DFT results

We ran r²SCAN with HSE06 band edges on the Fe_Mg defect in Bi6MgO8(SO4)2 (C2, #5) (in the growth regime where the defect forms most readily) and found that its midgap formation energy is -0.29 eV. We ran r²SCAN+rVV10 with HSE06 band edges on the In_i defect in ordered In0.875Al0.125As (F-43m, #216) (in the growth regime where the defect forms most readily) (remark: further charges may be stable) and found that its midgap formation energy is 1.80 eV. When interstitial In in CaIn2O4 (Fd-3m) (in the growth that favours it most) is calculated with r²SCAN with HSE06 band edges, the midgap formation energy is -0.18 eV. When the N_O defect in ZrCuSiAs-type LaZnAsO (P4/nmm, #129) (in the growth regime where the defect forms most readily) is calculated with r²SCAN with HSE06 band edges, the midgap formation energy is 0.67 eV.